At the r²SCAN+rVV10 level, SbO₂H₅Cl₆ (C2/c) shows a 46 component of the elastic stiffness tensor in Voigt notation of -1.2 GPa.

According to r2SCAN, HfNiCuAl (P-3m1) has an interband contribution to ε_2 at 3 eV of 17 and an interband contribution to ε_2 at 5 eV of 10.

At the r²SCAN shifted to the HSE06 gap level, SrHAsO4 (P2/c) shows a direct optical absorption onset E_onset at 1 μm⁻¹ of 5.79 eV, a computed E_onset − E_g of 0.16 eV, a direct optical absorption onset E_onset at 10 μm⁻¹ of 6.90 eV, a direct contribution to the absorption coefficient at 589 nm of 0.00 per μm and an ideal solar cell efficiency for a 0.5 μm thick absorber with direct absorption only of 0.0 %.

At the r²SCAN+rVV10 level, Y₆Se₃S₂ (R3̄m) shows a number of 4d electrons per yttrium atom in filled states of 2.2, a number of 4p electrons per selenium atom in filled states of 4.6, an occupied Se 4p band centre relative to E_F of -5.27 eV, a number of 3p electrons per sulfur atom in filled states of 4.6 and an occupied S 3p band centre relative to E_F of -5.45 eV.

At the r2SCAN level, Ga₂Al₂Sn (P4/mbm) shows an unscreened plasma frequency of 8.49 eV, a v_F,rms of 12.0 ×10⁵ m/s, a ρλ of 8.72 ×10⁻¹⁶ Ω m², a min. plasma freq. of 7.77 eV, a maximum plasma frequency of 9.79 eV and an electrical resistivity times electron mean free path (ρ·λ) for transport along the best axis of 7.11 ×10⁻¹⁶ Ω m².

According to r2SCAN, SrCu₂Zn₅ (Immm) has a L* of 92, a CIE a* of -1, a CIELAB b* of 5 and a C* of 5.

At the r2SCAN level, CaIrZnAl (C2/m) shows a number of 5d electrons per iridium atom in filled states of 8.6, an occupied Ir 5d band centre relative to E_F of -2.64 eV, a number of 3d electrons per zinc atom in filled states of 10, an occupied Zn 3d band centre relative to E_F of -7.29 eV, a number of 3p electrons per aluminum atom in filled states of 2.4 and an occupied Al 3p band centre relative to E_F of -3.19 eV.

At the r²SCAN shifted to the HSE06 gap level, HgPbP₁₄ (Pnma) shows a RI (long-wavelength limit) of 3.13, an ε_∞ of 9.80, an optical constant n at 589 nm of 3.66, a zero-frequency electronic birefringence Δn(0) of 0.265, a birefringence Δn at 589 nm of 0.354 and a direct optical absorption onset E_onset at 1 μm⁻¹ of 2.24 eV.

According to r2SCAN, ScPtGaGe (Amm2) has a number of 4p electrons per gallium atom in filled states of 2.4, an occupied Ga 4p band centre relative to E_F of -4.27 eV, a number of 4s electrons per germanium atom in filled states of 1.4, an occupied Ge 4s band centre relative to E_F of -9.69 eV, a number of 4p electrons per germanium atom in filled states of 2.9 and an occupied Ge 4p band centre relative to E_F of -4.38 eV.

At the r2SCAN level, Mg₂Rh₂Si (P4/mbm) shows a d_NN(Rh–Si) of 2.31 Å and a d_NN(Mg–Rh) of 2.66 Å.

According to r²SCAN+U+rVV10, TlFeBr₃ (Pnma) has a 11 component of the elastic stiffness tensor in Voigt notation of 34.9 GPa, a 12 component of the elastic stiffness tensor in Voigt notation of 21.8 GPa, a 13 component of the elastic stiffness tensor in Voigt notation of 23.3 GPa, a 22 component of the elastic stiffness tensor in Voigt notation of 49.1 GPa, a 23 component of the elastic stiffness tensor in Voigt notation of 19.1 GPa and a 33 component of the elastic stiffness tensor in Voigt notation of 43.7 GPa.

According to r2SCAN, PtRhF₆ (P1̄) has a DOS effective mass m_d* of the conduction band of 6.0 m0, an electron effective density of states (Nc) at room temperature of 3.7e+20 per cm³, an energy difference from the first conduction band to the next with the same spin of 0.15 eV, an effective mass of holes of 7.1 m0, a density of states effective mass of holes of 5.7 m0 and an effective DOS N_v (T = 300 K) of 3.4e+20 per cm³.

At the r²SCAN+rVV10 level, K₂US₃ (C2/m) shows an unsigned on-site spin magnetic moment (U, w/ SOC) of 1.81 μB and a net spin magnetisation including spin-orbit coupling of 1.88 μB per formula unit.

At the r2SCAN level, Tm₂Re₃Si₅ (P4/mnc) (remark: 4f levels left out) shows a computed E_g^SOC of 0.00 eV.

At the r2SCAN level, Ra2AmB6O12 (R-3) shows a V/N of 13.8 Å3/atom.

According to r²SCAN shifted to the HSE06 gap, CaCu₂F₆ (I4/mmm) has a RI (long-wavelength limit) of 1.57, an ε_∞ of 2.46, an optical constant n at 589 nm of 1.59, a zero-frequency electronic birefringence Δn(0) of 0.018, a birefringence Δn at 589 nm of 0.013 and an Abbe coefficient of 34.

At the r2SCAN level, Ba2Ca6Pt (Fm-3m) shows a ⟨q_Bader⟩(Ba) of 0.63 e, a ⟨q_Bader⟩(Ca) of 0.37 e and a ⟨q_Bader⟩(Pt) of -3.48 e.

According to r2SCAN, HoMn₄Al₈ (I4/mmm) (remark: 4f levels left out) has a computed VBM–CBM gap of 0.00 eV.

According to r2SCAN, BaCaAu₂ (P4/mmm) has a bulk modulus of 44 GPa.

According to r²SCAN+U+rVV10, C₁₀H₁₆CoO₁₀ (P1̄) has a net magnetization of 0.11 T.

At the r²SCAN+U level, Mn₃Cm₂Sb₃O₁₄ (C2/m) shows a heat of formation of -2.29 eV/atom.

According to r²SCAN+U, Mn6TaO12 (R-3) has a ⟨q_Bader⟩(Mn) of 1.87 e, a ⟨q_Bader⟩(Ta) of 3.01 e and a ⟨q_Bader⟩(O) of -1.19 e.

At the r²SCAN+SOC level, antifluorite Li2Te (Fm-3m) shows an energy separation between the VBM and the split-off band of 0.83 eV, a SOC-induced valence-band spin splitting of 0.00 meV, an α (VB spin splitting) of 0.00 eV Å, a SOC-induced conduction-band spin splitting of 0.00 meV and a spin-splitting parameter α of the conduction band of 0.00 eV Å.

At the r2SCAN level, ScHfZr₂P₄ (P2/m) shows a 44 component of the elastic stiffness tensor in Voigt notation of 111 GPa, a 55 component of the elastic stiffness tensor in Voigt notation of 112 GPa, a 66 component of the elastic stiffness tensor in Voigt notation of 83.3 GPa, a 15 component of the elastic stiffness tensor in Voigt notation of -40.2 GPa, a 25 component of the elastic stiffness tensor in Voigt notation of 40.1 GPa and a 35 component of the elastic stiffness tensor in Voigt notation of -0.4 GPa.

According to r²SCAN+U shifted to the HSE06 gap, Cs₂TlVOF₅ (I4mm) has a real part of the refractive index at 589 nm with the electric field perpendicular to c of 1.65 and a refractive index n in the crystallographic c direction at λ = 589 nm of 1.79.

According to r²SCAN shifted to the HSE06 gap, VAsO₄ (P2₁/c) has a RI (long-wavelength limit) of 1.96, an ε_∞ of 3.83, an optical constant n at 589 nm of 2.02, a zero-frequency electronic birefringence Δn(0) of 0.113, a birefringence Δn at 589 nm of 0.139 and an Abbe coefficient of 15.

According to r²SCAN+SOC, BaCuScTe₂Se (Cmcm) has a SOC-induced valence-band spin splitting of 0.00 meV, an α (VB spin splitting) of 0.00 eV Å, a SOC-induced conduction-band spin splitting of 0.00 meV and a spin-splitting parameter α of the conduction band of 0.00 eV Å.

According to r²SCAN+rVV10, LaO(NO₃) (Pcca) has a bandgap pressure coefficient α_P of -64.0 meV/GPa, a computed volumetric deformation potential of the energy gap of 4.01 eV, a computed dE_g^dir/d ln V of 3.87 eV and a bulk modulus of 62.7 GPa.

According to r2SCAN, HfFeRuSn (F4̄3m) has a K/G of 1.62, a P-wave velocity V_P of 5.18 km/s, a transverse speed of sound of 3.02 km/s, a Debye sound velocity v_D of 3.35 km/s, a Debye temperature of 397 K and a minimum lattice thermal conductivity of 0.99 W/mK.

At the r²SCAN+rVV10 level, K₃La₂CeSe₆ (C2/m) shows a d_NN(Ce–Se) of 3.00 Å, a d_NN(La–Se) of 3.02 Å and a d_NN(K–Se) of 3.32 Å.

At the r²SCAN+rVV10 level, La3MgO (Imm2) shows a number of 5d electrons per lanthanum atom in filled states of 2.2, an occupied La 5d band centre relative to E_F of -1.32 eV, a number of 4f electrons per lanthanum atom in filled states of 0.1, an occupied La 4f band centre relative to E_F of -1.97 eV, a number of 2p electrons per oxygen atom in filled states of 4.6 and an occupied O 2p band centre relative to E_F of -5.13 eV.

At the r2SCAN level, Y₃Ru (Pnma) shows a heat of formation of -0.29 eV/atom.